Computed values

MnCo5Al6 [Cmmm]; r2SCAN; volume per atom 12 Å3/atom
monoclinic InGa$_2$AlS$_6$ [C2/c]; r2SCAN; Pugh's ductility index (B/G) 2.15; longitudinal wave velocity 5.64 km/s; speed of sound (transverse waves) 3.03 km/s; average acoustic velocity 3.38 km/s; Debye temperature (Θ$_D$) 368 K; lower limit of lattice thermal conductivity 0.87 W m-1 K-1
rhombohedral Rb$_4$MgBr$_6$ [R$\bar{3}$c]; r2SCAN+rVV10; electron effective mass m* 0.37 m₀
monoclinic Zn$_3$Ga$_7$ [C2/m]; r2SCAN; NN Zn–Ga separation 2.79 Å; nearest-neighbour spacing d(Ga–Ga) 2.82 Å
Er4Os7Ge6 [Im-3m]; r2SCAN; Fermi-level density of states g(E$_F$) in the presence of SOC 0.68 per eV per atom
La8GaSb5 [I-4], 121Sb Mössbauer spectrum; r2SCAN+rVV10; mean isomer shift δ with respect to InSb 1.24 mm/s
tetragonal Ba$_4$Pd$_2$Pt [I$\bar{4}$2d]; r2SCAN; real part of the relative permittivity at 633 nm -0.19; ε″(633 nm) 10
Ba8Cu3In4N5 [Immm]; r2SCAN+rVV10; number of 5p electrons per indium atom in filled states 2.2; occupied In 5p band center relative to the Fermi level -2.23 eV; number of 2p electrons per nitrogen atom in filled states 4.6; occupied N 2p band center relative to the Fermi level -2.43 eV
cubic WCr [Pm$\bar{3}$m]; r2SCAN; average atomic basin volume of tungsten from Bader analysis 16.6 Å3; average atomic basin volume of chromium from Bader analysis 10.7 Å3
trigonal RbLiNpBr$_6$ [P$\bar{3}$1c]; r2SCAN+rVV10 shifted to the HSE06 gap; long-wavelength limit of the optical refractive index n$_∞$ 1.76; electronic dielectric constant 3.09; refractive index n (λ = 589 nm) 1.80; double refraction at long wavelengths 0.018; birefringence Δn at 589 nm 0.023; Abbe's number 23
hexagonal Sr$_2$Ag$_2$BiAs [P$\bar{6}$m2]; r2SCAN+rVV10; absorptive part of the interband relative permittivity at 0.5 eV 4.6; absorptive part of the interband relative permittivity at 0.75 eV 3.8; absorptive part of the interband relative permittivity at 1 eV 4.3; absorptive part of the interband relative permittivity at 1.25 eV 5.8; absorptive part of the interband relative permittivity at 1.5 eV 5.8; absorptive part of the interband relative permittivity at 2 eV 8.0
RhZn2Al6 [P-62m]; r2SCAN; CIE 1976 lightness 87; CIELAB a* (+ red, − green) -1; b* -1; CIELAB chroma 1